Simulation summary

We ran PBEsol on α-Fe and found that its c12 is 172.1 GPa, its c44 is 127.5 GPa, its largest single-site spin moment (m_max) is 2.086 μB, its Poisson's ratio (Voigt–Reuss–Hill average) is 0.298, its longitudinal wave velocity of the polycrystalline aggregate is 6.493 km s⁻¹ and its polycrystalline shear wave velocity is 3.480 km s⁻¹. Experimentally, it has a C12 of 135 GPa (α, single crystal, 298 K), a C44 of 118 GPa (cubic, single crystal, 298 K, adiabatic), an ordered moment of 2.2 μB (bcc, for Fe, 0 K, neutron diffraction), a Poisson's ratio of 0.28 (α, bcc), a longitudinal speed of sound of 5957 m/s (293 K) and a transverse speed of sound of 3.23 km/s (polycrystal, 293 K).
When MgGeO2 (space group P4mm) is calculated with rev-vdW-DF2 (remark: doubtful), the direction-averaged hole mass mh (harmonic mean) is 2.094 m0.
We ran PBEsol+U on colquiriite-type LiCaCrF6 and found that its largest single-site spin moment (m_max) is 2.769 μB.
We ran PBEsol on Te2 Th1 (space group No. 62) and found that its cell volume per atom is 30.3 Å3/atom.
When Mg2 S3 Te3 Zn4 (space group No. 156) is calculated with LDA, the calculated Eg (direct) is 0.697 eV.
When Ga1 Lu1 O3 (space group No. 8) is calculated with SCAN, the calculated bandgap energy is 2.98 eV.
We ran LDA on La1 Zn1 (space group No. 221) and found that its calculated bandgap energy is 0.00 eV. In experiments on La1 Zn1 (Pm-3m), the band gap is 0 eV (B2, a metal, no gap).
We ran PBEsol on GaAl3S4 (space group I-42m) and found that its density of states within about 0.2 eV of the Fermi energy is 0.072 states/eV per atom.
We ran SevenNet-0+D3(BJ) (machine-learned potential) on ordered SrHf0.5Ti0.5O3 (space group No. 225) (-3.6% strain along [001], no Poisson relaxation) and found that its elastic strain energy is 19.52 meV/atom and its uniaxial stress σ (positive in tension) is -14.30 GPa.
When Hf2NbN3 (space group P-3m1) is calculated with PW91, the density of states within about 0.2 eV of the Fermi energy is 0.339 states/eV per atom.
When Pb1 Se1 Te1 Zn1 (space group No. 160) is calculated with PBEsol, the density ρ is 7.838 g/cm^3, the mean distance to the closest neighbouring atom is 2.839 Å, the cell parameter a is 4.131 Å, the unit-cell parameter c is 20.60 Å and the average Pb-site bond length (6 nearest neighbors) is 3.112 Å.
We ran BLYP on Al2 Cu5 Ni1 (space group No. 166) and found that its enthalpy of formation is -0.18 eV atom⁻¹.
When Ca1 O3 Sn1 (space group No. 148) is calculated with PBE, the enthalpy of formation is -2.24 eV atom⁻¹.
When ordered ScIn0.5Al0.5O3 (space group No. 146) is calculated with PBE, the calculated bandgap energy is 3.78 eV.
We ran LDA on ordered Ge0.75Si0.25S2 (space group No. 166) and found that its density ρ is 3.821 g/cm^3, its mean distance to the closest neighbouring atom is 2.341 Å, its cell parameter a is 6.812 Å, its unit-cell parameter c is 16.30 Å and its average Ge-site bond length (6 nearest neighbors) is 2.393 Å.
We ran PBEsol on Fe6 Ga1 Sn1 (space group No. 123) (external pressure of 10 GPa) and found that its net magnetic moment μ is 1.66 Bohr magnetons per atom.